Simulation summary

* a-SiO2 surface with OH coverage of 4.1 nm⁻², etch step (*O)Si(OH)3 + H2O(g) + NH3(g) → *OH + NH3(g) + Si(OH)4(g) (H2O breaking the last Si-O back bond, with NH3 as the proton's relay; once the site has reacted with 2 H2O), at the silicon atom originally bound to oxygen at 1.60, 1.61, 1.63 and 1.64 Å, with the 1.63 Å bond being cleaved, 1.45 nm² slab model: transition-state theory on HSE06-D3(BJ)//r2SCAN+rVV10 (remark: r2SCAN+rVV10 missed its lab check on barriers; a higher saddle may lie on the way; one patch of a glass that a learned potential made; one site of one small amorphous model; the products lie above the transition state; the reference surface relaxed to a lower form; the surface is metastable, as it has a lower form) log10 of the rate constant in s⁻¹ for reaction from the adsorbed state at 25 °C -11.1, log10 of the rate constant in s⁻¹ for reaction from the adsorbed state at 250 °C -1.2, log10 of the rate constant in s⁻¹ for reaction from the adsorbed state at 600 °C 4.1